Computed values

According to HSE06 on r²SCAN geometries, an O atom (bonded to 3 Ga; 2.84 Å from the defect) at interstitial H (charge -1; as H on metal; nearest metals Ga at 1.6 Å, Ga at 2.9 Å, In at 3.4 Å, In at 3.4 Å and Ga at 3.5 Å) in amorphous In-Ga oxide (In:Ga = 1:5) (remark: such values missed their lab check; a learned potential made the glass; usually not the lowest form at this charge) has a quadrupole coupling C_Q of ¹⁷O of 6.88 MHz.
According to B3LYP-D4/C-PCM, the second transition state for aqueous H2O2 (O-O bond retained) cleaving the Ga-O bond of the Ga2O3 model cluster Ga(OH)F(H2O)-OGa(OH)2(H2O) (3 further explicit waters, etchant at 1 mol/L, a path on which the metal first binds the new group; at this point: 2 H transfers) has a Ga-O distance (bond to the leaving group) of 1.940 Å and a magnitude of the imaginary frequency of 657 cm-1.
According to r²SCAN+rVV10, a freestanding rutile-type GeO2 (P42/mnm) nanosheet with (110) faces and a thickness of 6 cation layers ((2×1) slab cell, clean, 2 Al-for-Ge substitution and 1 V_O per 36 Å² surface unit cell, dopants at the slab centre) (remark: not checked against measurements) has a solution energy (taking up corundum and giving off rutile GeO2) of 0.790 eV per Al and a magnitude of the change on doping in the vacuum-level step of 0.05 eV.
According to DFT (PBEsol), a 5-atom cobalt cluster adsorbed on θ-TaN(0001) whose next N sites are all filled by NH (most stable isomer lying flat on the surface) (remark: an idealized termination) has a net Hirshfeld spin moment on the cluster of 1.5 μB and an adhesion energy against the free cluster frozen in this shape (positive if bound) of 9.55 eV.
At the r2SCAN meta-GGA level, Ru (space group Fm-3m) (in biaxial tension in (111), equal strains in the plane, free along its normal) (remark: run without spin, though a magnetic state lies lower at the highest stress; past the first instability in r2SCAN) shows a strain energy (at 4% biaxial strain) of 89.0 meV/atom, a strain energy (at 6% biaxial strain) of 187.9 meV/atom, a strain energy (at 8% biaxial strain) of 311.5 meV/atom, a strain energy (at 10% biaxial strain) of 453.1 meV/atom, a strain energy (at 12% biaxial strain) of 606.4 meV/atom and a strain energy (at 14% biaxial strain) of 764.7 meV/atom.
According to RPBE on rescaled r²SCAN geometries, an isolated 1.74 nm thick (110) slab of TaC (space group Fm-3m, no. 225) (11-layer slab at 300 K, current in the [1-10] direction) (remark: not checked against measurements) has a ballistic conductance per width of 15.3 G₀/nm, a ballistic conductance per cross-sectional area of 0.677 ×10¹⁵ S/m², a ratio to the bulk's ballistic conductance per area of 0.639 and a ratio to the bulk's conductivity (at the same constant relaxation time) of 0.374.
At the r²SCAN on HSE06 geometries level, Co replacing B (CoB) in c-BN (charge -1, spin 3/2, about Td symmetry, nucleus: B with 4 N at 1.50 to 1.58 Å, 2.59 Å from the atom with the most spin, mean of 12 alike) shows a quadrupole coupling eQVzz/h of ¹¹B of -0.62 MHz and a net spin on the atom (in its Voronoi cell) of 0.008 electrons.
At the r2SCAN meta-GGA level, PdSi (space group Pnma, no. 62) (isostructural with MnP, axes chosen so that b < a < c, pulled parallel to [100], only the axial stress nonzero) (remark: not checked against measurements; in r2SCAN an instability sets in before the peak) shows an engineering tensile strain at the peak stress of 17.5 %.
According to ωB97M-V/SMD//B3LYP-D4 with 12 explicit outer waters, the complex formation step NH2OH + [V(H2O)6]³⁺ ⇌ [V(NH2OH)(H2O)5]³⁺ + H2O in aqueous medium (ligand, in any protonation state: hydroxylamine) (remark: this method missed its lab check; the method's mean absolute error on like measurements is 2.5 log units) has a log10 of the binding constant at 25 °C of 3.7 and a standard Gibbs energy of reaction at 25 °C of -21.2 kJ/mol.
At the PBEsol ΔSCF on r²SCAN+rVV10 geometries level, a surface Ga atom (bonded to 3 As, and to C of the adsorbate; 0.5 Å below the adsorbate-free surface's top heavy atom) beside intact adsorbed CO on bare GaAs(110) (coverage 0.74 per nm²) (remark: its lab check passed, but had no case like this; its calibration, in a metal, may not carry over) shows a core-level Ga 2p3/2 binding energy (from the vacuum level of the adsorbate-free surface, calibrated to one measured line) of 1121.95 eV.
At the r²SCAN molecular dynamics level, one impact of a neutral 75 eV Ar atom on fluorinated (-111) surface of monoclinic HfO2 with 18.3 fluorine atoms per square nanometer (normal-incidence trajectory aimed 0.1 Å off the highest atom (F), 0.08 Å from F at height 1.8 Å above the top and 0.69 Å from top-level Hf, slab at 0 K, depths from the highest host atom, positive downward) (remark: one trajectory, not a mean) shows a kinetic energy of the slab (at 56.8 fs) of 26.91 eV, a kinetic energy of the slab (at 98.3 fs) of 16.15 eV, a kinetic energy of the slab (at 139.5 fs) of 14.57 eV, a kinetic energy of the slab (at 181.9 fs) of 14.69 eV, a kinetic energy of the slab (at 224.3 fs) of 12.66 eV and a kinetic energy of the slab (at 474.4 fs) of 10.08 eV.
At the HSE06 hybrid DFT level, Pd replacing La (PdLa) in cubic La2O3 (space group Ia-3, no. 206) (Wyckoff 8a site with 6 O neighbours, mean distance 2.45 Å, chemical potentials set to the elemental phases) (remark: a hybrid suits this metal reservoir poorly; not checked against measurements) shows a formation energy with Fermi level in mid gap of 9.11 eV, a most stable charge with Fermi level in mid gap of -1 e, a formation energy with Fermi level at valence band top (charge +1) of 7.73 eV, a formation energy with Fermi level at valence band top (charge 0) of 9.65 eV, a formation energy with Fermi level at valence band top (charge -1) of 11.59 eV and a formation energy with Fermi level at valence band top (charge -2) of 14.23 eV.
According to optB86b-vdW on r²SCAN geometries, cobalt impurity atoms dissolved in RhSi (space group Pnma, no. 62) (Δμ_i ≤ 0 and vacancy E_f ≥ 0 as the only bounds on the rich limits, no limits from other compounds) (remark: not checked against measurements) has an equilibrium activation energy of diffusion as an interstitial, from its most stable site (Rh-rich) of 2.58 eV and an equilibrium activation energy of diffusion as an interstitial, from its most stable site (Si-rich) of 4.15 eV.
At the PBEsol on r²SCAN geometries level, substitutional Ta on the W site in amorphous W64B20N16 (site average) (remark: not checked against measurements; a learned potential made the glass; sites were chosen for an easy hop of the host's atom) shows a binding energy to a neighbouring W vacancy (positive if they attract) of 0.38 eV, a barrier to hop into a neighbouring W vacancy of 0.51 eV and an activation energy of the vacancy hop relative to W's own (barrier difference less binding) of -0.62 eV.
According to HSE06 on r²SCAN+rVV10 geometries, h-AlN (layers fixed flat) with 16.7% Y on the cation sublattice in fully substituted c-axis columns (σ = 0, Al40Y8N48 supercell) (remark: this method missed its lab check) has a calculated band gap (counting any defect levels) of 2.74 eV.
According to ωB97M-V/SMD//B3LYP-D4 with no outer waters, [In(H2PO4)3(H2O)3] (solvent: water) (octahedral, singlet, ligand bound by 3 phosphoryl O, protonated at phosphoryl O ×6; ligand, in any protonation state: phosphate) has a HOMO energy of -10.804 eV, a LUMO energy (may be a diffuse state) of 0.222 eV, a continuum solvation energy of -239.1 kJ/mol and a dipole moment of 21.20 D.